Simulation summary

We ran one-shot HSE06 on r2SCAN+rVV10 orbitals and geometries on a free-standing ZrO2 slab (parent phase: tetragonal P42/nmc, orientation: (101), cation layers: 6) (indexed on a 3.6 × 3.6 × 5.2 Å cell, clean surfaces, 1 Sn substituting for Zr per 45 Å² cell, dopants in the subsurface cation layer) (remark: the same calculation in r2SCAN+rVV10 missed its lab check) and found that its segregation energy from the film's middle (negative if favorable) is -0.059 eV per Sn.